formula; space group; functional; unscreened plasma energy of free electrons [eV]; least unscreened plasma energy over polarisations [eV]; lowest plasmon [eV]; plasmonic quality −ε1/ε2 at 633 nm; sunlight absorbed by an opaque piece [%]; daylight through a 10 nm film [%]
Zn5Ag3; Cmmm, #65; r²SCAN; 9.07; 8.71; 10.36; 1.2; 18; 22
AlPd3Ca3; Cmcm, #63; r²SCAN; 3.60; 2.59; 9.18; 1.2; 34; 51